compound & symmetry & system & expt. & method & remark & result \\
\hline
BeSO₄ & I4̄, tetragonal & +1.2% biaxial strain in the (001) plane & - & LDA & - & energy relative to the unstrained cell 0.036 meV/atom; mean in-plane stress, positive in tension 0.512 GPa \\
NaSbF₆ & Fm3̄m, cubic & -1.5% uniaxial strain along [111] & - & r2SCAN & - & energy relative to the unstrained cell 0.127 meV/atom \\
cubic Na₃SbSe₄ & - & +1% biaxial strain in the (001) plane & - & revPBE & - & energy relative to the unstrained cell 0.520 meV/atom; mean in-plane stress, positive in tension 0.275 GPa \\
L12 ScPt₃ & - & +4.5% uniaxial strain along [001] & - & PBEsol & without LO-TO splitting & top optical phonon 231 cm-1 \\
cassiterite (SnO₂) & - & started as Pnnm & formation enthalpy -580.7 kJ/mol (tetragonal, 298 K) & rSCAN & doubtful: it includes the strain energy of another functional's geometry & energy of formation -2.0 eV/atom \\
CoNiSi₄ & P4/mmm, tetragonal & - & - & r2SCAN & - & volume 13 Å³/atom \\
MgCu₂ & P6/mmm, hexagonal & - & MgCu2 (C15, Fd-3m): Debye temperature 336 K (from elastic constants) & PBEsol & - & elastic Debye temperature 361.1 K \\
B1 MgSe & - & +1.5% uniaxial strain along [110] & - & PET-MAD-S 1.6 (machine-learned potential) & - & volume 21 Å³/atom \\
Ba₂AsCl & R3̄m, rhombohedral & - & - & PBEsol & - & calculated band gap 1.0 eV \\
WTaSi & Ima2, orthorhombic & on the lattice of HfTaSi & - & PBE & - & density of states within about 0.2 eV of the Fermi level 0.786 states/eV per atom \\
MgZn2Te3 & I-4m2 & - & - & PBEsol & - & bulk modulus 45 GPa \\
ZrTi₂N₃ & P3̄m1, trigonal & - & - & LDA & - & density of states within about 0.2 eV of the Fermi level 0.355 states/eV per atom \\